crystal & case & method & remark & formation energy of substitutional Cu on the Si site (referenced to the elemental solids) [eV] & E$_{segr}$ from a like site at 4.2 Å depth to this site (negative if exothermic) [eV] \\
\hline
Cu in place of one Si atom in the top plane of the Si-terminated MnP-type RhSi(011) surface & crystal axes b, a, c in order of increasing length & BEEF-vdW on rescaled rev-vdW-DF2 geometries & the same calculation in rev-vdW-DF2 missed its lab check on pure metals & 1.60 & -0.72 \\